{"formula": "In2Ga3P4As", "sg": "Imm2", "xc": "PBEsol", "E_form [eV atom⁻¹]": -0.30}
{"formula": "AlAsO4", "sg": "P3121", "case": "+1.5% biaxial strain in the (0001) plane", "xc": "HSE06", "theoretical minimum direct band gap [eV]": 6.321}
{"formula": "orthorhombic SrEuAu2P2", "sg": "No. 44", "case": "on the lattice of SrCaAu2P2", "xc": "HSE06", "electronic density of states near the Fermi level (within about 0.4 eV) [states/eV per atom]": 0.107, "spin polarization around the Fermi energy [%]": 46.90, "maximum spin magnetic moment on a single atom [Bohr magnetons]": 6.951}
{"formula": "monoclinic Mg2ZnO3", "sg": "No. 12", "xc": "MACE-MPA-0 (machine-learned potential)", "mean atomic volume [Å³/atom]": 9.8}